Calculated properties

When wurtzite AlN doped with Zr (12.5% of cation sites), charge-compensated by cation vacancies (4.17% of cation sites) (zero stress, single Al40Zr6N48 SQS, homogeneous polarization switching via the nonpolar h-BN-like phase) is calculated with DFT-r2SCAN (remark: the same calculation in r2SCAN+rVV10 missed its lab check; real films switch at far lower fields), the forward-switching intrinsic Ec, from the steepest gradient of the energy–polarization path is 21.7 MV/cm and the Ec (intrinsic, max. path slope, backward) is 21.4 MV/cm.
We ran DFT-r2SCAN on interstitial oxygen in amorphous InGaZnO4 (where the defect of charge 0 is a peroxide species, first O coordinated to Ga at 1.91 Å and In at 2.63 Å, second to In at 2.17 and 2.24 Å) (remark: a learned potential made the glass; not checked against measurements, and a related check on crystals missed; the RPA puts such levels lower in energy; one site in one model; includes a lasting rearrangement of the glass) and found that its (0/-2) CTL below the CBM is 0.79 eV.